the reaction chain-C6* → CCCC* + C2* on Mo(110), chain-C6: a chain of bare carbon atoms | optB88-vdW//rev-vdW-DF2 (remark: not checked against measurements) | reaction energy (each species adsorbed separately) -0.94 eV
HCHO(ads) → HCO(ads) + H(ads) on Al-terminated Al3Ta(110) | r2SCAN+rVV10//rev-vdW-DF2 (remark: not checked against measurements) | reaction energy (each species adsorbed separately) 0.94 eV
Ir(111) with 5.9 Cl/nm² on the terrace, etch step *IrCl3 + *Cl → IrCl4(g) (the Ir is an adatom, and takes Cl from the terrace), cell area 1.02 nm² | rev-vdW-DF2//r2SCAN+rVV10 (remark: not checked against measurements) | reaction energy (to the adsorbed products, before desorption) 0.45 eV | reaction energy (to the adsorbed product in its lowest form found) -0.01 eV
amorphous Si3N4 with 4.3 NH2 and 4.3 NH per nm², reaction [C5H7O2]* + Mo(CO)6 → [C5H7O2]Mo(CO)5* + CO at a full inhibitor layer of acetylacetone (enol) (bound by Hacac + NH2* → C5H7O2* + NH3; 3.4 per nm²), less one molecule per cell,, 1.16 nm² cell | rev-vdW-DF2//r2SCAN+rVV10 (remark: not checked against measurements; its edge-sharing tetrahedra may be unusually reactive; one patch of a glass that a learned potential made; the slab has a lower form) | reaction energy (from the separated reactants to the adsorbed products) 0.01 eV | reaction energy (from the separated reactants to the separated products) 0.14 eV
the reaction SiI3CH3* → SiI2CH3* + I* on Cu(111) | rev-vdW-DF2 (remark: not checked against measurements) | reaction energy (each species adsorbed separately) -0.55 eV
the reaction SiCl3* → SiCl2* + Cl* on Ni/Si-terminated NiSi(111) | RPBE//rev-vdW-DF2 (remark: not checked against measurements) | reaction energy (each species adsorbed separately) -0.58 eV
reaction Sc(MeCp)3* → Sc(cyclo[C(CH2)CHCHCHCH])(MeCp)2* + H* on Al/Sc-terminated Al3Sc(111) | r2SCAN+rVV10//rev-vdW-DF2 (remark: this method puts whole depositions too far uphill; a bond is so stretched that an adsorbate may be little more than its pieces) | reaction energy (each species adsorbed separately) -0.32 eV
breakup of surface-bound CH2OH into surface-bound HCHO and H fragments on (021)-oriented, Si-terminated C49 TiSi2 (crystal axes chosen so that a < c < b) | RPBE//rev-vdW-DF2 (remark: not checked against measurements; the surface itself rearranges) | reaction energy (each species adsorbed separately) -0.30 eV
a-SiO2 (4.1 OH/nm²), reaction [C2H3O2]* + Zr(NMe2)4 → NMe2* + [C2H3O2]Zr(NMe2)3 (Zr(NMe2)4 = tetrakis(dimethylamido)zirconium) at a full inhibitor layer of acetic acid (bound by AcOH + OH* → C2H3O2* + H2O; 3.4 per nm²), less one molecule per cell,, supercell area of 1.45 nm² | ωB97M-V//r2SCAN+rVV10 (remark: not checked against measurements; one patch of a glass that a learned potential made; the slab has a lower form) | reaction energy (from the separated reactants to the adsorbed products) -1.27 eV | reaction energy (from the separated reactants to the separated products) -0.74 eV
reaction Mo(CH3NCH2)(N(CH3)2)* → Mo(N(CH3)2)* + CH3NCH2* on Si-terminated hexagonal MoSi2(10-11) | optB88-vdW//rev-vdW-DF2 (remark: this method puts whole depositions too far uphill) | reaction energy (each species adsorbed separately) -0.38 eV
reaction C2H6* → 2 CH3* on Si-terminated tetragonal WSi2(112) | r2SCAN+rVV10//rev-vdW-DF2 (remark: not checked against measurements) | reaction energy (each species adsorbed separately) -1.60 eV
amorphous Y2O3, reaction Y-O + HF → Y-F + H-O of one molecule with one Y-O bond, at one 2.25 Å bond picked as typical, with the attacked Y bonded to 6 O, and the leaving O to 4 Y at angles of 97°, 100° and 149° to the bond | rev-vdW-DF2 on r2SCAN+rVV10 geometries (remark: the same calculation in r2SCAN+rVV10 missed its lab check on reaction energies; a learned potential made the glass; other bonds change too; the search is unsure in glasses with a metal; the molecule falls apart with no barrier; the attacked bond doesn't fully break) | reaction energy (from the free gas and the empty glass, negative if favourable) -0.60 eV